First-principles data

GGA-PBEsol gives Y2O3 (yttrium sesquioxide) in No. 167 (+1.5% biaxial strain in the (0001) plane, other dimensions held) (remark: doubtful) a hole mass (harmonic mean over directions) of 2.361 m_e.

r²SCAN predicts that the hafnium niobium carbide Hf2Nb3C5 in No. 166 has a computed band gap of 0.00 eV.

PET-OMat-S (machine-learned potential) predicts that the bismuth lead tantalum oxide BiPb2TaO6 in No. 12 has a lowest optical phonon at the zone centre (negative if imaginary) of -44.70 cm⁻¹.

PET-MAD-S 1.6 (machine-learned potential) gives VTaCSi in R3m (+2% uniaxial strain along [0001]) an energy relative to the unstrained cell of 3.778 meV/atom and a uniaxial stress, positive in tension of 4.365 GPa.

GGA-PBE predicts that an isolated sheet of Ga2Te2S (on the lattice of In2Te2S) has a mean distance to the nearest neighbour of 2.720 Å, a height between the outermost atoms of 6.016 Å and a mean distance from the Ga site to its 6 nearest neighbours of 2.816 Å.

GGA-PBEsol gives the barium yttrium manganese oxide BaY2MnO5 in No. 71 (-1.6% uniaxial strain along [100]) a volume of 13.6 Å³/atom.

GGA-PBEsol predicts that ordered Cd0.5Zn0.5Se in No. 156 has an elastic constant C13 of 38.65 GPa, an elastic constant C33 of 105.8 GPa, an elastic constant C44 of 16.82 GPa, a Poisson's ratio (Hill average) of 0.344, a longitudinal speed of sound in a polycrystal of 3.870 km/s and a transverse speed of sound in a polycrystal of 1.887 km/s.

r²SCAN predicts that the niobium tungsten sulfide NbW3S8 in No. 187 (remark: doubtful) has a density of states within about 0.4 eV of the Fermi level of 0.181 states/eV per atom.

revPBE+D3(BJ) gives hawleyite (cadmium monosulfide) a computed smallest direct gap of 1.197 eV. As measured, CdS (F-43m) has a band gap of 2.4 eV (sphalerite).

GGA-PBEsol predicts that Rb2PdAgF6 in I4/mmm (-3% uniaxial strain along [001]) has a lattice constant a of 6.158 Å, a lattice constant c of 8.411 Å, a density of 5.198 g/cm³, a mean distance to the nearest neighbour of 2.259 Å and a mean transverse strain of 0.768 %.

GGA-PBE predicts that ordered Ga0.5Al0.5As in No. 156 has a lowest optical phonon at the zone centre (negative if imaginary) of 63.15 cm⁻¹.

MACE-MPA-0 (machine-learned potential) predicts that TaNb in Pm-3m has a volume of 18.3 Å³/atom.

GGA-PBEsol gives Al3PAs2 in No. 44 (on the lattice of Ga3PAs2) a computed band gap of 1.28 eV.

PET-OMat-S (machine-learned potential) gives Pt2Co2SiPd3 in Pm (remark: without LO-TO splitting) a top optical phonon of 244 cm-1.

GGA-PBEsol gives rocksalt yttrium(III) nitride in No. 225 a shear modulus (Hill average) of 128.8 GPa, a Young's modulus (Hill average) of 308.9 GPa, an elastic constant C11 of 348.4 GPa, an elastic constant C12 of 82.31 GPa and an elastic constant C44 of 126.1 GPa.

GGA-PBE gives intermetallic Pd3HgCd3Sn in No. 6 (+1% biaxial strain in the (100) plane) a lattice constant a of 5.731 Å, a lattice constant b of 4.539 Å, a lattice constant c of 6.133 Å, a density of 10.46 g/cm³, a mean distance to the nearest neighbour of 2.806 Å and a shortest distance from Pd to its first shell of neighbours of 2.793 Å.

DFT-LDA predicts that the zirconium tin selenide ZrSnSe4 in No. 115 (at 1 GPa) has a density of states within about 0.2 eV of the Fermi level of 0.196 states/eV per atom.

mBJ gives Zn7S6Se in No. 44 (-1.5% biaxial strain in the (001) plane, other dimensions held) (remark: doubtful: the differences between the cells may be largely numerical noise or rounding) a mean electron mass of 0.26 m_e.

GGA-PBEsol gives intermetallic Pt3Au in No. 221 an energy of formation of 0.06 eV/atom.

rev-vdW-DF2 predicts that In2Al4N5Sb in No. 156 (at 1 GPa) has a lattice constant a of 3.192 Å, a lattice constant c of 19.49 Å, a density of 5.111 g/cm³, a mean distance to the nearest neighbour of 2.021 Å, a shortest distance from In to its first shell of neighbours of 2.066 Å and a longest distance from In to its first shell of neighbours of 2.263 Å.

GGA-PBEsol gives the lutetium indium nitride LuInN2 in No. 123 a density of states within about 0.2 eV of the Fermi level of 0.025 states/eV per atom.

GGA-PBEsol predicts that Fe4Ni in I4/mmm has a net moment of 2.16 μB/atom. Experiment gives Fe0.8Ni0.2 (alloy) a saturation moment per atom of 2.22 μB.

r2SCAN+D3(BJ) gives CdSnO3 (cadmium metastannate) in No. 62 (remark: doubtful: it includes the strain energy of another functional's geometry) an energy relative to the R32 structure of -45.07 meV/atom.

DFT-LDA gives the niobium titanium sulfide NbTiS4 in No. 187 a density of states within about 0.2 eV of the Fermi level of 0.564 states/eV per atom.

HSE06@PBE gives ordered Sn0.5Si0.5O2 in No. 216 a computed smallest direct gap of 4.896 eV.

GGA-PBE predicts that Pb5C3Ge2 in No. 160 (at 2 GPa) has a lattice constant a of 3.706 Å, a lattice constant c of 57.95 Å, a density of 8.798 g/cm³, a mean distance to the nearest neighbour of 2.476 Å, a shortest distance from Pb to its first shell of neighbours of 2.284 Å and a longest distance from Pb to its first shell of neighbours of 3.027 Å.

GGA-PBE predicts that Ag3AuIn4N4I4 in No. 5 (-1.2% uniaxial strain along [010]) has a longest distance from Au to its first shell of neighbours of 2.102 Å and a mean transverse strain of 0.316 %.

PET-OMAD-S (machine-learned potential) gives GeSi3O8 in Cmmm a volume of 8.2 Å³/atom.

r²SCAN gives ZnSiO3 in Ibam (started as C2/c) (remark: doubtful: it includes the strain energy of another functional's geometry) an energy of formation of -2.48 eV/atom. Experimentally, ZnSiO3 (phase not stated) has a formation enthalpy of -1232 kJ/mol (298 K).

RPBE gives the lead ruthenium titanium oxide Pb2RuTiO6 in No. 87 a density of states within about 0.2 eV of the Fermi level of 0.290 states/eV per atom, a spin polarisation near the Fermi level of -64.30 % and a largest spin moment on one atom of 1.298 μB.

GGA-PBEsol predicts that YScSi2O7 in No. 5 has a volume of 12.1 Å³/atom.

PBE+D3 gives cubic gallium(III) antimonide (-0.8% uniaxial strain along [001]) an energy relative to the unstrained cell of 0.270 meV/atom and a uniaxial stress, positive in tension of -0.394 GPa.